First-principles data

| Formula | Symmetry | Case | Method | Remark | Electron effective mass [m₀] |
|---|---|---|---|---|---|
| tetragonal strontium zirconate | - | P = 12 GPa | r2SCAN | - | 0.70 |
| NaRhS₂ | R3m | - | r²SCAN+rVV10 | - | 0.37 |
| InAl₂As₃ | Imm2 | under uniaxial strain of -1% in the [001] direction | PBEsol | - | 0.07 |
| C₁₈H₁₂N₄ | P1̄ | - | HSE06+D3(BJ) | - | 1.38 |
| molybdenum trisulfide | P6₃ | - | mTASK | - | 0.78 |
| GdOH | R3̄m | biaxially strained by +1.5% in the (0001) plane | HSE06 | - | 0.68 |
| digallium pentatelluride | I4/m | - | LDA | - | 0.18 |
| PdTe2Br6 | P-1 | at 2 GPa | rVV10 | - | 0.46 |
| C₃₂H₃₀O₈S₂ | P1̄ | P = 1.5 GPa | vdW-DF-cx | doubtful | 3.80 |
| Sr4PBiS | I4mm | at 3 GPa | PBEsol | doubtful | 0.11 |
| ordered Hg₀.₅Zn₀.₅O | R3̄m | biaxially strained by -0.8% in the (101̄0) plane | r2SCAN | doubtful: a label or description may not fit the structure that was computed | 0.38 |
| KMg₄PAs₂ | P4/mmm | P = 1 GPa | TASK | - | 0.36 |
| Mg₅ZnSe₃Te₃ | P3m1 | biaxially strained by +1.5% in the (112̄0) plane | PBEsol | - | 0.16 |
| AgAlSiTe4 | I-4 | +2.4% uniaxial strain along [001], other dimensions held | PBEsol | - | 0.41 |
| gamma-germanium nitride | Fd3̄m | biaxially strained by -2.4% in the (110) plane | mBJ | - | 0.36 |
| C18H10I2O2S2 | P21/c | - | rVV10 | - | 1.35 |